First-principles data

uncoated RuO2(110) substrate, ordered monolayer of the amine C18H39N (R-NH2 → RNH2*, R = octadecyl), 2.55 molecules per nm², 1 per cell / rev-vdW-DF2 (remark: r2SCAN+rVV10's magnetism here may be an artefact; without spin, though the layer may be magnetic) / number of gauche bonds in the tails 0 per cell / mean number of bonds to the surface 1 per molecule / bond length from the molecule's N to the surface's Ru 2.16 Å